At the r²SCAN level, hafnium-site titanium (Ti(Hf)) (site 1 of 2) in trigonal Hf2TaNb3N6 [#156] (1 out of 8) (remark: doubtful) shows a substitution energy of -0.2 eV.

At the SOGGA11 level, Sc substituting for Ti (site 1 of 3) in HfTi3C2As2 [P3m1] (1 in 12) shows a substitution energy of 0.2 eV.

At the r2SCAN+SOC level, platinum-site gold (Au(Pt)) in cubic CaYPt2 [#225] (1 out of 16) (remark: doubtful) shows a substitution energy of 0.4 eV.

At the HSE06 level, lithium-site silver (Ag(Li)) (site 1 of 2) in monoclinic Li2ZnSnSe4 [#7] (1 out of 8) shows a substitution energy of 1.8 eV.

According to r2SCAN+D3(BJ)-ATM, germanium-site titanium (Ti(Ge)) in chalcopyrite-type zinc germanium phosphide (1 out of 8) has a substitution energy of -0.6 eV.

According to LDA, Sn substituting for In (site 2 of 2) in Sc12ZrIn3 [P4/mmm] (1 in 6) (remark: doubtful: it includes the strain energy of another functional's geometry) has a substitution energy of -0.6 eV.

According to HSE06, palladium-site nickel (Ni(Pd)) (next to 6 Sn and 3 Y) in trigonal YPdSn [#157] (1 out of 9) has a substitution energy of 0.9 eV.

At the HSE06 level, iodine-site bromine (Br(I)) (site 2 of 2) in rhombohedral K2ScTlI6 [#146] (1 out of 24) shows a substitution energy of -0.5 eV.

According to SG4, indium-site tantalum (Ta(In)) in fluorite-type PtIn2 (1 out of 16) has a substitution energy of 0.9 eV.

According to PBEsol, manganese-site lead (Pb(Mn)) in cubic YMn3Al4O12 [#204] (1 out of 6) (remark: not the ground state) has a substitution energy of 3.5 eV.

According to r²SCAN, nickel-site zinc (Zn(Ni)) (site 3 of 4) in monoclinic Fe3Co2Ni7 [#6] (1 out of 14) (remark: doubtful: it includes the strain energy of another functional's geometry) has a substitution energy of 0.2 eV.

At the r²SCAN level, palladium-site platinum (Pt(Pd)) in tetragonal Ca4PdAg [#124] (1 out of 4) shows a substitution energy of -0.8 eV.

According to r2SCAN+rVV10+SOC, tin-site copper (Cu(Sn)) in trigonal SnZrNb2S8 [#156] (1 out of 4) (remark: doubtful: it includes the strain energy of another functional's geometry) has a substitution energy of 2.2 eV.

According to r²SCAN, yttrium-site tin (Sn(Y)) in hexagonal YSi2 (yttrium disilicide) [#191] (1 out of 8) has a substitution energy of 4.0 eV.

According to PBEsol, silicon-site iron (Fe(Si)) in A15 trimolybdenum silicide (1 out of 8) has a substitution energy of 1.7 eV.

At the r²SCAN level, P substituting for Si (site 5 of 8) in GeSi8C [Imm2] (1 in 40) shows a substitution energy of 0.0 eV.